[transition-state theory on optB88-vdW//r2SCAN+rVV10 (no better than guessing on published processes)] bare Mo(110) versus amorphous Si3N4 with 4.3 NH2 and 4.3 NH per nm², initial uptake of MoCl5 after the inhibitor pyrrole (100 Pa; a layer with a one-molecule gap in each cell wherever it stays), precursor at 10 Pa (remark: r2SCAN+rVV10 missed its lab check on sticking probabilities; first steps on ideal surfaces, not a film's selectivity; one patch of a glass that a learned potential made; the slab has a lower form; this approach missed its lab check on selectivity; uptake on Mo(110) is rough; uptake on Si3N4 is rough): log10 of the Mo(110)/Si3N4 uptake rate ratio at 250 °C = 0.0, log10 of the Mo(110)/Si3N4 uptake rate ratio at 400 °C = 0.0, log10 of the Mo(110)/Si3N4 uptake rate ratio at 550 °C = 0.3